When tetragonal GeScGaTe4 (I-4, #82) is calculated with MS1 (remark: doubtful: the cell and its end members may not have kept one structure), the ΔH_mix relative to GeSc2Te4 (I-4) and GeGa2Te4 (I-4) is 12.61 meV atom⁻¹.